DFT results

Within r²SCAN, Sc₄GeS₃ in I4/mmm, no. 139 is found to have a formation energy from the elements of -1.9 eV per atom. AlCu in P2₁/m, no. 11 was studied in GGA-PBEsol, where its formation energy from the elements equals -0.2 eV per atom. Experimentally, AlCu (C2/m) has a formation enthalpy of -9.8 kcal/mol (298 K). Rb2SrSn2Se4 in C2/m was studied in LAK (remark: doubtful: it includes the strain energy of another functional's geometry), where its formation energy from the elements equals -1.2 eV per atom. Within SevenNet-0 (machine-learned potential), LaY₃Te₄O₄ in C2, no. 5 is found to have a formation energy from the elements of -2.4 eV per atom. Ni6BSn2 in Fm-3m was studied in MACE-MPA-0 (machine-learned potential), where its formation energy from the elements equals -0.2 eV per atom. Mg₃Zn₂Sn in P4/mmm, no. 123 was studied in r2SCAN+SOC (remark: doubtful: it includes the strain energy of another functional's geometry), where its formation energy from the elements equals -0.1 eV per atom. Within GGA-PBEsol, Cd₄ZnSTe₂Se₂ in C2, no. 5 is found to have a formation energy from the elements of -0.5 eV per atom. Within optB88-vdW, Cs2Hg3Sn2S8 in P-1 is found to have a formation energy from the elements of -0.7 eV per atom. K₃Ag₂F₇ in Ccce, no. 68 was studied in r²SCAN, where its formation energy from the elements equals -2.2 eV per atom. PbSnSTe in P2₁/m, no. 11 was studied in PET-OMAD-S (machine-learned potential), where its formation energy from the elements equals -0.4 eV per atom. β-MoB in Cmcm, no. 63 was studied in r2SCAN+SOC (remark: doubtful: it includes the strain energy of another functional's geometry), where its formation energy from the elements equals -0.5 eV per atom. In experiments on MoB (phase not stated), the formation enthalpy is -21 kcal/mol (298 K). Within GGA-PBEsol, Ag₂CdSiSe₂Te₂ in Fmm2, no. 42 is found to have a formation energy from the elements of -0.2 eV per atom. Nb2Ru3In in P4/mmm was studied in BEEF-vdW (remark: doubtful: it includes the strain energy of another functional's geometry), where its formation energy from the elements equals -0.2 eV per atom. Within GGA-PBEsol, CsRbIn₂O₂ in Cm, no. 8 is found to have a formation energy from the elements of -1.1 eV per atom. LaZrPd₂ in P4/mmm, no. 123 was studied in GGA-PBEsol, where its formation energy from the elements equals -0.7 eV per atom. Within GGA-PBEsol, Zn₃Ga₅ in R3̄m, no. 166 is found to have a formation energy from the elements of 0.0 eV per atom. SnGe in P6₃/mmc, no. 194 was studied in GGA-PBEsol, where its formation energy from the elements equals 0.0 eV per atom. Within rVV10, a two-dimensional (2D) nanosheet of In₂SeS in Pmn2₁, no. 31 (1L) is found to have a formation energy from the elements of -0.5 eV per atom. VMoNbS₆ in Cm, no. 8 was studied in PET-OMAD-S (machine-learned potential) (remark: doubtful: it includes the strain energy of another functional's geometry), where its formation energy from the elements equals -1.0 eV per atom. CoPdNi in C2/m was studied in HSE06 (remark: doubtful: it includes the strain energy of another functional's geometry), where its formation energy from the elements equals -0.2 eV per atom. Within SevenNet-l3i5 (machine-learned potential), Hf₂Zr₂C₂SO in P2/m, no. 10 is found to have a formation energy from the elements of -1.5 eV per atom. Within r²SCAN, La₂Pt₂In in P4/mbm, no. 127 is found to have a formation energy from the elements of -1.2 eV per atom. La5GaSe4 in I4/m was studied in GGA-PBEsol, where its formation energy from the elements equals -1.7 eV per atom. Within SevenNet-l3i5 (machine-learned potential), YbMgSn in P6̄2m, no. 189 is found to have a formation energy from the elements of -0.6 eV per atom. Within PET-MAD-S 1.6 (machine-learned potential), CsRb₃Te₂Cl₈Br₄ in P4̄m2, no. 115 is found to have a formation energy from the elements of -1.5 eV per atom. Within r²SCAN, ScSbSe in P4/nmm, no. 129 is found to have a formation energy from the elements of -1.2 eV per atom. Within HSE06, SrSiO₃ in R3̄m, no. 166 is found to have a formation energy from the elements of -2.9 eV per atom. Experimentally, SrSiO3 (C2/c) has a formation enthalpy of -390.4 kcal/mol (298 K). Within r2SCAN+SOC, Ta2Si in Pnma is found to have a formation energy from the elements of -0.6 eV per atom. As measured, Ta2Si (I4/mcm) has a formation enthalpy of -0.434 eV/atom (298 K). LaTa₂Fe₃ in P4/mmm, no. 123 was studied in r²SCAN (remark: doubtful: a missing or small moment may come from starting with too little spin, or none), where its formation energy from the elements equals 0.2 eV per atom. Within RPA@r2SCAN, LiCo₂IO₆ in R3, no. 146 (remark: doubtful: it includes the strain energy of another functional's geometry) is found to have a formation energy from the elements of -0.9 eV per atom. Within HSE06, Cs₃Cl₂Br in P3̄m1, no. 164 is found to have a formation energy from the elements of -2.1 eV per atom. Within MACE-MPA-0 (machine-learned potential), Y₃AsP₂O₁₂ in C222, no. 21 is found to have a formation energy from the elements of -2.8 eV per atom.